Simulation summary

We ran MACE-MPA-0 (machine-learned potential) on LaRhSi₂ (Cmcm) ([010] axis strained uniaxially by +2%) and found that its energy relative to the unstrained cell is 3.151 meV/atom and its uniaxial stress, positive in tension is 2.659 GPa.
We ran DFT-LDA on Ca₂AuO₂I (R3̄m) ((101̄0) biaxial strain, ε_∥ = +1.5%, ε_⊥ = 0) and found that its energy relative to the unstrained cell is 3.903 meV/atom and its mean in-plane stress, positive in tension is 2.099 GPa.
We ran PET-OMAD-S (machine-learned potential) on Ni₄Ru₃Al (Pmmm) (+1.5% biaxial strain parallel to (001)) and found that its energy relative to the unstrained cell is 5.248 meV/atom and its mean in-plane stress, positive in tension is 4.563 GPa.
When Hf₃SnSe₇Te (P3m1) ((0001) biaxial strain, ε_∥ = +2.4%, ε_⊥ = 0) is calculated with r2SCAN+rVV10, the energy relative to the unstrained cell is 12.02 meV/atom and the mean in-plane stress, positive in tension is 2.958 GPa.